Q: What does HSE06 give for Ba2MnZn2Sb2O2 (I4/mmm)?
A: The E_form is -1.38 eV per atom.

Q: What does HSE06 give for Ba2N2F (C2/c) ((001) in-plane biaxial strain of -1%)?
A: The cell volume per atom is 19.9 Å^3/atom.

Task: estimate the LDA result for CaAlF6 (calcium aluminum fluoride) (Fm-3m) (uniaxial strain ∥ [111]: -0.75%).
Answer: density of states N(E) averaged over approximately EF ± 0.2 eV 1.272 states/eV per atom, strain energy 0.075 meV/atom and applied uniaxial stress (σ > 0 for tension) -0.100 GPa

Task: estimate the PBEsol result for IrCd2 (Fm-3m).
Answer: cell volume per atom 20.7 Å^3/atom

Q: What does PBEsol give for intermetallic CoNi2RhAl4 (Pmmm) (remark: without LO-TO splitting)?
A: The highest optical phonon frequency at Γ is 414 cm^-1.

Q: What does r2SCAN+SOC give for Nb2WSi6 (niobium tungsten silicide) (C222)?
A: The cell volume per atom is 14.1 Å^3/atom.

Q: What does LDA give for Sn2HfS3Se3 (P3m1)?
A: The calculated Eg^dir is 1.014 eV.

Q: What does PET-OMat-S (machine-learned potential) give for Sm2Rh6BC (Fm-3m)?
A: The K0 is 187 GPa.